Within SevenNet-0+D3(BJ) (machine-learned potential), YAgSe2 in P-421m is found to have a mean atomic volume of 24 A^3/atom.